Computed values

An O atom (bonded to 2 In and 2 Zn at 1.95 to 2.18 Å) in amorphous In-Zn oxide (In:Zn = 1:3) (defect-free, quenched sample 7) was studied in r2SCAN meta-GGA (remark: such values missed their lab check; a learned potential made the glass), where its quadrupole coupling C_Q of ¹⁷O equals 3.70 MHz and its field-gradient asymmetry η equals 0.20. Within r2SCAN + T-matrix and Boltzmann transport, Bi(In) in bixbyite In₂O₃ (In site with C2 symmetry, charge state +2, free-carrier scattering neglected, defect concentration 1 × 10²⁰ cm⁻³, at 300 K, within the RTA) (remark: this method missed its lab check on dopants that give free carriers; the defect's scattering is probably a little low) is found to have a phonon frequency (below which 50% of the heat is carried) of 1.5 THz and a phonon mean free path (below which 50% of the heat is carried) of 130 nm. Within optB88-vdW//rev-vdW-DF2, Si₃H₈* on Mo₃Si(110) (Si-terminated) with 8.9 Cl per nm² pre-adsorbed (1.35 nm² of surface per periodic cell) (remark: the same calculation in rev-vdW-DF2 missed its lab check on clean surfaces) is found to have an adsorption energy (negative if bound) of -0.49 eV. Within r2SCAN+rVV10, an F atom (bonded to In of the surface; one of 2 alike) of reacted SF6 (split into F3S (with no bond to the surface), 2 × F (on In) and F (on P)) on pristine InP (110) facet (adsorbate coverage of 0.68 per nm²) (remark: other products may be lower) is found to have a bond length F-In (to the surface) of 2.12 Å and a height above the adsorbate-free surface's top heavy atom of 1.3 Å. Within HISS, interstitial Cu near the interface of SiO2 on Si3N4 (0.5 Å into the amorphous SiO2 from interface 2, bonded to 2 N + 2 O at charge +2, bonded to 1 N + 1 O + 2 Si at charge -1) (remark: one site in one model; not converged with the cell's size; its depth differs with its charge; the same calculation in HSE06 missed its lab check) is found to have a transition level above valence band of amorphous Si3N4 (+1/-1) of 3.73 eV. Taᵢ in NNb (No. 187) was studied in RPBE on r2SCAN geometries (remark: not checked against measurements; the whole cell distorts, so it may depend on the cell's size; it pushes an atom of Nb off its site), where its solution energy (against bulk Ta) equals 10.44 eV. Within optB86b-vdW on r2SCAN geometries, Pt diffusing by the vacancy mechanism in NiSi₂ (No. 225) (substitutional on the Si site, paired with V_Si) (remark: not checked against measurements; a lower, disordered structure isn't counted; may not be converged with the cell's size) is found to have a solute-vacancy binding energy (positive if they attract) of -0.30 eV. Within rev-vdW-DF2, the band of the Mo-O stretch of O bonded to Cu and Mo (one mode per cell) at the reacting site after the step MoO2Cl2 → MoO2Cl* + Cl* on bare Cu(100) (1.0 nm² cell) (remark: the product may have lower forms) is found to have a mean length of the stretching bonds of 1.747 Å. Within PBE0-D3(BJ)//ωB97X-D3(BJ), the gas-phase protolysis Hf(N(CH3)2)4 + (CH3)3CNH2 → Hf((CH3)3CNH)(N(CH3)2)3 + HN(CH3)2 (remark: the same calculation in ωB97M-V missed its lab check on transition metals' reaction enthalpies) is found to have a reaction enthalpy at 298 K of -1.7 kJ/mol. Within HSE06 on r2SCAN geometries, a Zn atom (bonded to 4 O; 3.40 Å from the defect) at interstitial H (charge +1; as a hydroxyl; nearest metals Zn at 2.3 Å, Ga at 2.5 Å, Ga at 2.6 Å, Zn at 2.7 Å and Ga at 3.1 Å) in a-In–Ga–Zn–O with cation ratio In:Ga:Zn = 1:3:6 (remark: such values missed their lab check; a learned potential made the glass) is found to have a quadrupole coupling C_Q of ⁶⁷Zn of 19.3 MHz. Within harmonic transition-state theory on r2SCAN+rVV10//rev-vdW-DF2, the reaction Sc(Me-amd)Cp2* → ScCp2* + Me-amd* on Al/Sc-terminated Al3Sc(111) precovered with 6.9 H per nm² (2.03 nm² cell, Me-amd: N,N'-dimethylacetamidinate) (remark: the same calculation in rev-vdW-DF2 missed its lab check on clean surfaces' barriers; the search may have missed a lower arrangement of the layer; only an estimate, as no saddle converged; may be too fast, as any rise to the separated fragments isn't counted; further bonds break past the saddle) is found to have a log10 of the forward rate constant in s⁻¹ (200 °C) of -2.4, a log10 of the forward rate constant in s⁻¹ (300 °C) of -0.1 and a log10 of the forward rate constant in s⁻¹ (400 °C) of 1.5. Within HSE06-D3(BJ)//r2SCAN+rVV10, the reaction N-SiH2(NEt2)* + NH2 → N-SiH(NH2)(NEt2)* + H (ligand's substitution by a radical; following N-H* + SiH2(NEt2)2 → N-SiH2(NEt2)* + HNEt2; the grafted Si is bonded to one NH of the surface) on β-Si₃N₄(0001) with 6.0 surface NH₂ and 6.0 surface NH species per square nanometre (cell cross-section 1.50 nm² parallel to the surface) (remark: not checked against measurements; an electron probably moves on adsorption; the surface has already gained unpaired spins) is found to have an adsorption energy before reaction (negative if bound) of -0.54 eV. One impact of a neutral 50 eV Ar atom on bare monoclinic HfO2(-111) (incident at 75° from the normal, on a line that passes 1.67 Å from Hf 0.9 Å below the top and 1.94 Å from O 0.4 Å below the top, slab at 0 K, depths below the host's highest atom, negative above it) was studied in r2SCAN molecular dynamics (remark: one trajectory, not a mean), where its depth of the projectile (at 25.9 fs) equals -2.14 Å, its depth of the projectile (at 30.1 fs) equals -1.97 Å, its depth of the projectile (at 55.3 fs) equals -1.05 Å, its depth of the projectile (at 61.4 fs) equals -0.92 Å, its depth of the projectile (at 77.2 fs) equals -1.16 Å and its depth of the projectile (at 107.4 fs) equals -2.18 Å. H-terminated Ge(100)-(2×1), one H per dimer atom, after substituting Cl for 6.3 H per nm² (simulation cell with a 1.28 nm² cross-section parallel to the surface) was studied in r2SCAN+rVV10 (remark: this method missed its lab check on level shifts), where its highest occupied level of the slab's upper half (relative to vacuum) equals -6.40 eV and its lowest unoccupied level of the slab's upper half (relative to vacuum) equals -5.08 eV. An N atom (bonded to 1 Ge at 1.80 Å and 3 Ga at 2.00 to 2.08 Å; bonded to the added Ge; 1.5 Å into the GaN from the interface at the Ga face (0001) of GaN) at a Ga dangling bond (backed by three N) with Ge in place of the Ga (charge +2; 1.3 Å into the GaN from the interface at the Ga face (0001) of GaN) in a stack of Al₂SiO₅/GaN(0001) interface was studied in HSE06 ΔSCF (remark: atoms' shifts narrowly missed their lab check; one small model of the interface), where its core-level N 1s binding-energy shift (relative to the same atom without the defect) equals 1.95 eV. Hg(Ga) in GaN (charge 0, spin 1/2, about Cs symmetry, nucleus: Ga with 4 N at 1.92 to 1.96 Å, 5.18 Å from the atom with the most spin, mean of 2 alike) was studied in HSE06 hybrid DFT (remark: the isotropic part lacks core polarization), where its isotropic ⁶⁹Ga hyperfine coupling a equals -10.4 MHz and its axial ⁶⁹Ga hyperfine coupling b (A∥ = a + 2b) equals 1.83 MHz. trivalent Si center back-bonded to two Si atoms and one O atom near the Si(001)/HfSiO₄ interface (0.6 Å into the Si from interface 2, the lower (001) face of Si against HfSiO4, total charge 0, reaction: Si-H → bare Si + H on a nearby anion) was studied in HSE06 + transition-state theory with a kT/h prefactor (remark: one path at one site in one model; this method missed its lab check), where its log10 of the zero-point-corrected forward rate per second (at 125 °C) equals -18.2, its log10 of the zero-point-corrected forward rate per second (at 400 °C) equals -5.2, its log10 of the zero-point-corrected reverse rate per second (at 125 °C) equals 6.3 and its log10 of the zero-point-corrected reverse rate per second (at 400 °C) equals 9.2. yttrium at the Σ3 (110) twist boundary in body-centered cubic molybdenum (areal solute density 1/0.84 nm⁻²) was studied in r2SCAN meta-GGA (remark: only its sign was checked against measurements), where its Rice-Wang change in the work of separation per solute atom (negative if embrittling) (solute at its most stable site on either fracture surface) equals -2.62 eV and its change in the work of separation per area (solute at its most stable site on either fracture surface) equals -0.50 J/m². A loss peak (mostly the O-H stretch of hydrogen-bonded OH bonded to Si; the higher in wavenumber of 2 such) in the infrared difference spectrum (after less before, reacting groups only, field normal to the surface, 20 cm-1 line width) of the step B-O-H* + HfCl4 → B-O-HfCl3* + HCl (earlier: BCl3 binds at O-H and loses Cl as HCl, then H2O replaces the grafted group's Cl with OH, releasing HCl (twice)) on α-cristobalite SiO₂(101) with a single-silanol density of 4.9 nm⁻² (cell covering 1.6 square nanometres) was studied in r2SCAN+rVV10 (remark: such values missed their lab check in r2SCAN+rVV10; the product may have lower forms), where its harmonic wavenumber equals 3593 cm-1. Within HSE06 hybrid DFT, Cd on Ga's site next to a vacancy of Ga in zinc-blende GaP (F-43m) (in its lowest form at each charge) (remark: not checked against measurements) is found to have a lowest principal value of the elastic dipole (positive if it expands the crystal) (charge -2, Fermi level at the valence band top) of -21.7 eV, a middle principal value of the elastic dipole (positive if it expands the crystal) (charge -2, Fermi level at the valence band top) of 0.6 eV and a highest principal value of the elastic dipole (positive if it expands the crystal) (charge -2, Fermi level at the valence band top) of 2.0 eV. The reaction Cl(g) → Cl(surface) on In₀.₅Ga₀.₅As(110) surface carrying 8.2 adsorbed chlorine atoms per nm², with no adsorbates beforehand (simulation cell with a 1.46 nm² cross-section parallel to the surface) was studied in HSE06//r2SCAN+rVV10 (remark: r2SCAN+rVV10 missed its lab check on metals; a rebuilt layer, which a real surface needn't reach; the alloy is an ordered stand-in), where its mean reaction energy (from zero up to this coverage) equals -2.87 eV. Within BEEF-vdW on rev-vdW-DF2 geometries, an ordered monolayer of the phosphonic acid C6H7O3P (R-PO(OH)2 → RPO3H* + ½ H2, R = phenyl) on adsorbate-free ZrN(100) (remark: this kind of calculation missed its lab check) is found to have a packing density with the lowest energy per molecule (out of 3.18, 3.82 and 4.77) of 3.18 molecules/nm². a Si dangling bond (backed by two O and one Si) with added CH3 near the interface of SiO2 on Si(110) (1.4 angstroms inside the SiO₂ (amorphous) from interface 1) was studied in HISS (remark: one site in one model; the site was built around H, so may be tight; a lower structure may be missing; not checked against measurements), where its passivation reaction energy (negative if exothermic) exchanging atoms with graphite and H2 molecules (Fermi level at mid-gap of Si) equals -2.21 eV and its passivation reaction energy (negative if exothermic) from CH4, releasing 1/2 H2 (Fermi level at mid-gap of Si) equals -0.76 eV. Na on Zn's site next to interstitial H in zinc-blende ZnS (F-43m) (in its lowest form at each charge) was studied in DD-r2SCAN (remark: the pair may not be bound; not checked against measurements), where its relaxation volume (charge -2, Fermi level at the valence band top) equals 16.1 Å³, its relaxation volume (charge -2, Fermi level at the conduction band bottom) equals -3.7 Å³, its slope of the formation energy with tensile biaxial strain in the (001) plane (charge -2, Fermi level at the valence band top, minimum over orientations) equals -65 meV/%, its slope of the formation energy with tensile biaxial strain in the (001) plane (charge -2, Fermi level at the valence band top, maximum over orientations) equals -63 meV/%, its slope of the formation energy with tensile strain under uniaxial stress along [110] (charge -2, Fermi level at the valence band top, minimum over orientations) equals -40 meV/% and its slope of the formation energy with tensile strain under uniaxial stress along [110] (charge -2, Fermi level at the valence band top, maximum over orientations) equals -26 meV/%. the reaction Ru(EtCp)(dmpd)* → Ru(EtCp)* + dmpd* on Ru(10-15) precovered with 5.9 CO per nm² (1.69 nm² cell, dmpd: 2,4-dimethylpentadienyl) was studied in harmonic transition-state theory on RPBE//rev-vdW-DF2 (remark: the barrier may be too high, as the path starts above the reactants' lowest state; only an estimate, as no saddle converged; may be too fast, as any rise to the separated fragments isn't counted; the reactant is unbound in this method, so this means little), where its log10 of the forward rate constant in s⁻¹ (200 °C) equals 13.0, its log10 of the forward rate constant in s⁻¹ (300 °C) equals 13.1 and its log10 of the forward rate constant in s⁻¹ (400 °C) equals 13.1. Within CCSD(T)//ωB97X-D3(BJ), the gas-phase conversion of GeH₄ to GeH₃NHN(CH₃)₂ via protonolysis by (CH₃)₂NNH₂ with release of H₂ (remark: the same calculation in ωB97M-V missed its lab check on activation energies; its basis overbinds saddles with such heavy atoms, so the barrier is probably too low) is found to have an activation enthalpy at 298 K (from separated reactants, singlet path) of 206.1 kJ/mol. Within RPBE, diffusion of the pair of substitutional Ta and a vacancy on Ni sites in bulk CsCl-type NiAl (remark: not checked against measurements) is found to have a migration barrier of 2.37 eV. Within transition-state theory with Eckart tunneling on PBE0-D3(BJ)//ωB97X-D3(BJ), the gas-phase protolysis Ga(CH3O)(CH3)2 + CH3OH → Ga(CH3O)2(CH3) + CH4 (remark: the same calculation in ωB97M-V missed its lab check on rates) is found to have a log10 of the rate constant in cm³ molecule⁻¹ s⁻¹ (100 °C, high-pressure limit) of -20.5, a log10 of the rate constant in cm³ molecule⁻¹ s⁻¹ (200 °C, high-pressure limit) of -19.3, a log10 of the rate constant in cm³ molecule⁻¹ s⁻¹ (300 °C, high-pressure limit) of -18.5 and a log10 of the rate constant in cm³ molecule⁻¹ s⁻¹ (400 °C, high-pressure limit) of -17.8. neutral aqueous hydrolysis of SiF₃–N(CH₃)SiH₃ (a cluster mimicking SiCN) at the Si–N bond (associative pathway in pure water, 3 extra explicit H2O) was studied in LC-ωPBE-D3(BJ)/SMD//B3LYP-D4 (remark: this method missed its lab check; ωB97M-V's Si-N barriers are far below those from measured etch rates), where its Gibbs energy barrier at 25 °C (largest rise from the reactants or any minimum reached first) equals 41.1 kJ/mol and its log10 of the Eyring rate per bond in s⁻¹ (25 °C, in pure water) equals 5.6. Within r2SCAN+rVV10 on rescaled rev-vdW-DF2 geometries, near-surface diffusion of atomic Si into the Nb(110) slab (1.6 Si nm⁻², incorporation from the most stable surface site into the most stable subsurface site (2.15–4.3 Å deep)) (remark: not checked against measurements; a lower route may have been missed; the saddle leads to a state with a displaced host atom) is found to have an overall barrier (without zero-point energy) of 3.38 eV. Within DD-PBE0 on HSE06 geometries, the B(Al)-Ga(Al) associate in AlN (charge +1, spin 1/2, about C1 symmetry, nucleus: Al with 4 N at 1.87 to 1.90 Å, 1.9 Å from the atom with the most spin) (remark: the isotropic part lacks core polarization) is found to have an isotropic ²⁷Al hyperfine coupling a of -24.4 MHz and an axial ²⁷Al hyperfine coupling b (A∥ = a + 2b) of 1.39 MHz. Within HSE06 hybrid DFT, the C(O)-W(Hf) associate in ordered Hf₀.₅Zr₀.₅O₂ (No. 7) (polar orthorhombic phase, Hf and Zr in alternate (001) planes, charge -1, spin 1/2, on the O site with 1 Hf and 2 Zr at a mean 2.11 Å, about C1 symmetry, nucleus: O with 1 Hf at 2.04 Å, 1 W at 2.09 Å and 1 Zr at 2.11 Å, 2.09 Å from the atom with the most spin) is found to have a principal ¹⁷O hyperfine value (smallest in size) of 2.58 MHz, a principal ¹⁷O hyperfine value (middle in size) of 5.09 MHz, a principal ¹⁷O hyperfine value (largest in size) of -11.9 MHz and a core-polarization part of the isotropic ¹⁷O hyperfine coupling of 3.10 MHz.